Computed values

Al3 Ir1 Mg2 [P6₃/mmc, no. 194], (101̄0) slab / r²SCAN / γ_surf 0.97 J/m²
Ag5 Cl5 Hg4 P8 [C2/m, no. 12], (001) slab / r²SCAN / γ_surf 0.38 J/m²
La5 Pt4 [C2/m, no. 12], (001) slab / r²SCAN / γ_surf 0.72 J/m²
Ag2 Mg1 S4 Si1 [Pc, no. 7], (101) slab / r2SCAN+rVV10 / γ_surf 0.60 J/m²
Ga16 Mo7 O48 Se1 [Fmmm, no. 69], (111) slab / r²SCAN / γ_surf 0.94 J/m²
Ag1 Al1 Mg2 S4 [I4̄2m, no. 121], (102) slab / r²SCAN / γ_surf 0.66 J/m²
Hf1 N1 Zr4 [C2/c, no. 15], (201̄) slab / r²SCAN / γ_surf 1.99 J/m²
Ga1 Sb1, (311) slab / r²SCAN / γ_surf 0.64 J/m²
Ag24 Nb1 S32 Sb7 [Cm, no. 8], (010) slab / r²SCAN (remark: perhaps lowered by a distortion) / γ_surf 0.39 J/m²
Ca1 O3 Te1 [P2₁, no. 4], (001) slab / r²SCAN / γ_surf 0.36 J/m²
8H-ZnS [P63mc], (11-20) surface / r2SCAN+rVV10 / γ_surf 0.68 J/m²
Pd7 Se2 [P2₁/c, no. 14], (104̄) slab / r2SCAN+rVV10 / γ_surf 1.23 J/m²